PBEsol ΔSCF on r2SCAN+rVV10 geometries gives an N atom (in a molecule with no bond to the surface; bonded to 2 C; accepting an H bond from O) of intact adsorbed imidazole on α-cristobalite SiO2(101) with 4.9 single silanols per nm² (coverage 0.61 per nm²) (remark: not checked against measurements) a core-level N 1s binding-energy shift (relative to N bonded to 2 C in gaseous imidazole) of 0.22 eV.
PBEsol ΔSCF on r2SCAN+rVV10 geometries predicts that an N atom (in C2H6N; bonded to 2 C, and to Si of the surface) of the adsorbed product of the step SiMe3(NMe2) → SiMe3* + NMe2* on bare β-Si3N4 (0001) surface (surface concentration Γ = 0.67 nm⁻²) (remark: not checked against measurements; the surface is metastable, as it has a lower form; the product may have lower forms) has a core-level N 1s binding-energy shift (relative to N bonded to 2 C and Si in gaseous SiMe3(NMe2)) of 0.07 eV.